DFT results

We ran transition-state theory on rev-vdW-DF2//r2SCAN+rVV10 on (2,4-dimethylpentadienyl)(ethylcyclopentadienyl)ruthenium adsorbed on a full inhibitor layer of aniline (bound by aniline → C6H6N* + ½ H2; 5.4 per nm²), less one molecule per cell, on bare Cu(111) surface (1.48 nm² supercell, gas pressure 10 Pa) (remark: not checked against measurements; with estimated vibrations) and found that its log10(equilibrium coverage) of the molecularly adsorbed species at 250 °C, as a fraction of sites and with reactions neglected is -10.5. We ran transition-state theory on HSE06-D3(BJ)//r2SCAN+rVV10 on bis(cyclopentadienyl)nickel adsorbed on a full inhibitor layer of (dimethylamino)trimethylsilane (bound by SiMe3(NMe2) + H* → SiC3H9* + C2H7N; 2.8 per nm²), less one molecule per cell, on amorphous SiO₂ surface with an OH density of 4.1 nm⁻² (1.45 nm² supercell, gas pressure 10 Pa) (remark: not checked against measurements; one patch of a glass that a learned potential made; the slab has a lower form; with estimated vibrations) and found that its log10(equilibrium coverage) of the molecularly adsorbed species at 250 °C, as a fraction of sites and with reactions neglected is -5.8. When HfCl4 adsorbed on a full inhibitor layer of pivalic acid (bound by tBuCOOH + OH* → C5H9O2* + H2O; 3.3 per nm²), less one molecule per cell, on amorphous HfO₂ surface with an OH density of 6.7 nm⁻² (1.19 nm² supercell, gas pressure 10 Pa) is calculated with transition-state theory on ωB97M-V//r2SCAN+rVV10 (remark: not checked against measurements; one patch of a glass that a learned potential made; with estimated vibrations), the log10(equilibrium coverage) of the molecularly adsorbed species at 250 °C, as a fraction of sites and with reactions neglected is 0.0. We ran transition-state theory on optB88-vdW//r2SCAN+rVV10 on tetrakis(dimethylamido)hafnium adsorbed on a full inhibitor layer of butyltrihydroxysilane (bound by Si(nBu)(OH)3 → SiC4H11O3* + ½ H2; 5.1 per nm²) on bare Ru(0001) surface (1.57 nm² supercell, gas pressure 10 Pa) (remark: not checked against measurements; with estimated vibrations) and found that its log10(equilibrium coverage) of the molecularly adsorbed species at 250 °C, as a fraction of sites and with reactions neglected is -7.7. We ran transition-state theory on optB88-vdW//r2SCAN+rVV10 on tetrakis(dimethylamido)hafnium adsorbed on bare RuO2(110) (1.18 nm² cell, gas at 10 Pa) (remark: not checked against measurements; its electronic state is in doubt; r2SCAN+rVV10's magnetism here may be an artefact) and found that its log10(equilibrium coverage) of the molecularly adsorbed species at 250 °C, as a fraction of sites and with reactions neglected is 0.0. We ran transition-state theory on rev-vdW-DF2//r2SCAN+rVV10 on SiH3(NSi2H6) adsorbed on a full inhibitor layer of aniline (bound by aniline → C6H6N* + ½ H2; 2.7 per nm²) on bare W(110) (1.48 nm² cell, gas at 10 Pa) (remark: not checked against measurements; it binds more strongly between the inhibitors; with estimated vibrations) and found that its log10(equilibrium coverage) of the molecularly adsorbed species at 250 °C, as a fraction of sites and with reactions neglected is -7.0. We ran transition-state theory on r2SCAN+rVV10 on (ethylcyclopentadienyl)(pyrrolyl)ruthenium adsorbed on a full inhibitor layer of bis(dimethylamino)dimethylsilane (bound by SiMe2(NMe2)2 → SiC4H12N* + C2H6N*; 1.1 per nm²) on bare TiN(100) (1.78 nm² cell, gas at 10 Pa) (remark: not checked against measurements; its electronic state is in doubt; with estimated vibrations) and found that its log10(equilibrium coverage) of the molecularly adsorbed species at 250 °C, as a fraction of sites and with reactions neglected is -8.1. We ran transition-state theory on r2SCAN+rVV10 on tricarbonyl(2,3-dimethylbutadiene)ruthenium adsorbed on bare cubic TaN(100), distorted (1.54 nm² cell, gas at 10 Pa) (remark: not checked against measurements; a structure isn't fully relaxed; includes a rearrangement of the surface; its electronic state is in doubt; the adsorbed molecule has a nearly broken bond; the ideal slab's distortion is peculiar to this cell) and found that its log10(equilibrium coverage) of the molecularly adsorbed species at 250 °C, as a fraction of sites and with reactions neglected is 0.0. When H2 adsorbed on a full inhibitor layer of ethanol (bound by EtOH + OH* → C2H5O* + H2O; 3.4 per nm²) on amorphous MoO₃ surface bearing 4.1 OH groups per square nanometer, a model of the native oxide on Mo metal (1.46 nm² supercell, gas pressure 10 Pa) is calculated with transition-state theory on r2SCAN+rVV10 (remark: this method missed its lab check on layers' densities and losses; one patch of a glass that a learned potential made), the log10(equilibrium coverage) of the molecularly adsorbed species at 250 °C, as a fraction of sites and with reactions neglected is -8.1. We ran transition-state theory on rev-vdW-DF2//r2SCAN+rVV10 on (cyclopentadienyl)tris(dimethylamido)hafnium adsorbed on β-Si₃N₄(0001) terminated with 6.0 Cl/nm² and 6.0 NH/nm² (1.50 nm² supercell, gas pressure 10 Pa) (remark: not checked against measurements) and found that its log10(equilibrium coverage) of the molecularly adsorbed species at 250 °C, as a fraction of sites and with reactions neglected is -10.6. When MoO2Cl2 adsorbed on a full inhibitor layer of pinacolborane (bound by HBpin + H* → BC6H12O2* + H2; 2.7 per nm²) on amorphous Al₂O₃ surface with an OH density of 7.2 nm⁻² (1.11 nm² supercell, gas pressure 10 Pa) is calculated with transition-state theory on ωB97M-V//r2SCAN+rVV10 (remark: not checked against measurements; one patch of a glass that a learned potential made; the slab has a lower form; with estimated vibrations), the log10(equilibrium coverage) of the molecularly adsorbed species at 400 °C, as a fraction of sites and with reactions neglected is -8.4. When (2,4-dimethylpentadienyl)(ethylcyclopentadienyl)ruthenium adsorbed on bare Mo(110) (1.12 nm² cell, gas at 10 Pa) is calculated with transition-state theory on rev-vdW-DF2//r2SCAN+rVV10 (remark: this method missed its lab check on desorption; crowded by its periodic images; the adsorbed molecule has a nearly broken bond), the log10(equilibrium coverage) of the molecularly adsorbed species at 250 °C, as a fraction of sites and with reactions neglected is 0.0.